orthorhombic Ag3BaF6 (Cmmm); r2SCAN; largest spin moment within a sphere: 0.46 μB
orthorhombic In3Ti3Zr2 (Immm); r2SCAN; largest spin moment within a sphere: 1.12 μB
monoclinic Ba2AsN2 (C2/m); r²SCAN+rVV10; largest spin moment within a sphere: 0.13 μB
Ti5InGa3 (P63/mcm); r2SCAN; largest spin moment within a sphere: 0.32 μB